## Ta2W4Mo (R-3m), ε_[0001] = -0.8%, uniaxial
EAM (force field) results
energy difference ΔE with respect to the unstrained lattice: 1.089 meV atom⁻¹
uniaxial tensile stress (negative in compression): -2.691 GPa

## In2GaAl3P6 (P31m)
WC results
calculated bandgap energy: 1.44 eV